r²SCAN run on Mg5RhAu2 (Pbam) finished: unscreened plasma energy of free electrons = 4.81 eV, least unscreened plasma energy over polarisations = 4.25 eV, lowest plasmon = 10.42 eV, plasmonic quality −ε1/ε2 at 633 nm = 0.83, sunlight absorbed by an opaque piece = 27 %, daylight through a 10 nm film = 26 %
r²SCAN run on Ca5Zn6 (Cmmm) finished: unscreened plasma energy of free electrons = 4.50 eV, least unscreened plasma energy over polarisations = 3.13 eV, lowest plasmon = 10.93 eV, plasmonic quality −ε1/ε2 at 633 nm = 1.6, sunlight absorbed by an opaque piece = 25 %, daylight through a 10 nm film = 44 %
r²SCAN run on HfNiSb (F4̄3m) finished: unscreened plasma energy of free electrons = 4.81 eV, lowest plasmon = 17.97 eV, sunlight absorbed by an opaque piece = 56 %, daylight through a 10 nm film = 39 %, mean interband ε2 from 800 to 2500 nm = 6.4
r²SCAN run on Ra₂AgO₃ (Immm) finished: unscreened plasma energy of free electrons = 2.50 eV, least unscreened plasma energy over polarisations = 0.12 eV, lowest plasmon = 1.96 eV, interband onset = 2.36 eV, width of clear window above plasmon = 0.40 eV, sunlight absorbed by an opaque piece = 69 %
r²SCAN run on SrCu₂Al₂ (I4/mmm) finished: unscreened plasma energy of free electrons = 6.11 eV, least unscreened plasma energy over polarisations = 4.86 eV, lowest plasmon = 12.67 eV, plasmonic quality −ε1/ε2 at 633 nm = 0.97, sunlight absorbed by an opaque piece = 30 %, daylight through a 10 nm film = 32 %
r²SCAN run on Ca₂IrPt₃Si₄ (P4̄m2) finished: unscreened plasma energy of free electrons = 4.24 eV, least unscreened plasma energy over polarisations = 1.80 eV, lowest plasmon = 18.17 eV, plasmonic quality −ε1/ε2 at 633 nm = 0.37, sunlight absorbed by an opaque piece = 40 %, daylight through a 10 nm film = 31 %
r²SCAN run on MgRh₂In₂ (Imma) finished: unscreened plasma energy of free electrons = 4.58 eV, least unscreened plasma energy over polarisations = 3.97 eV, lowest plasmon = 12.35 eV, plasmonic quality −ε1/ε2 at 633 nm = 0.39, sunlight absorbed by an opaque piece = 45 %, daylight through a 10 nm film = 42 %
r²SCAN run on Cr₂CoIr (P4/mmm) finished: unscreened plasma energy of free electrons = 5.51 eV, lowest plasmon = 11.80 eV, sunlight absorbed by an opaque piece = 37 %, daylight through a 10 nm film = 12 %, mean interband ε2 from 800 to 2500 nm = 41
r²SCAN run on Au₇Zn₂ (P3̄m1) finished: unscreened plasma energy of free electrons = 8.18 eV, least unscreened plasma energy over polarisations = 7.37 eV, plasmonic quality −ε1/ε2 at 633 nm = 3.4, sunlight absorbed by an opaque piece = 18 %, daylight through a 10 nm film = 50 %, width of hyperbolic range = 0.00 eV
r²SCAN run on CrMn2B4 (Immm) finished: unscreened plasma energy of free electrons = 3.97 eV, least unscreened plasma energy over polarisations = 3.48 eV, sunlight absorbed by an opaque piece = 45 %, daylight through a 10 nm film = 22 %, width of hyperbolic range = 0.00 eV, mean interband ε2 from 800 to 2500 nm = 30
r²SCAN+rVV10 run on In5Bi6 (Immm) finished: unscreened plasma energy of free electrons = 5.26 eV, least unscreened plasma energy over polarisations = 4.81 eV, lowest plasmon = 12.47 eV, plasmonic quality −ε1/ε2 at 633 nm = 0.75, sunlight absorbed by an opaque piece = 23 %, daylight through a 10 nm film = 13 %
r²SCAN+U run on Mg6MnCrO8 (P4/mmm) finished: unscreened plasma energy of free electrons = 1.74 eV, least unscreened plasma energy over polarisations = 0.58 eV, lowest plasmon = 1.33 eV, interband onset = 0.44 eV, width of clear window above plasmon = 4.89 eV, sunlight absorbed by an opaque piece = 86 %
r²SCAN run on La₃Cu₂Zn₂Si₄ (Immm) finished: unscreened plasma energy of free electrons = 2.84 eV, least unscreened plasma energy over polarisations = 2.31 eV, lowest plasmon = 13.88 eV, sunlight absorbed by an opaque piece = 49 %, daylight through a 10 nm film = 22 %, width of hyperbolic range = 0.00 eV
r²SCAN run on NiAuSi2 (P-3m1) finished: unscreened plasma energy of free electrons = 6.20 eV, least unscreened plasma energy over polarisations = 4.26 eV, lowest plasmon = 18.45 eV, plasmonic quality −ε1/ε2 at 633 nm = 0.24, sunlight absorbed by an opaque piece = 38 %, daylight through a 10 nm film = 31 %
r²SCAN run on SrInGa2 (Pnma) finished: unscreened plasma energy of free electrons = 3.21 eV, least unscreened plasma energy over polarisations = 2.20 eV, lowest plasmon = 11.92 eV, sunlight absorbed by an opaque piece = 43 %, daylight through a 10 nm film = 17 %, width of hyperbolic range = 0.00 eV
r²SCAN run on Ti₃Mn (P4/mmm) finished: unscreened plasma energy of free electrons = 3.48 eV, least unscreened plasma energy over polarisations = 2.60 eV, lowest plasmon = 9.63 eV, sunlight absorbed by an opaque piece = 42 %, daylight through a 10 nm film = 17 %, width of hyperbolic range = 0.00 eV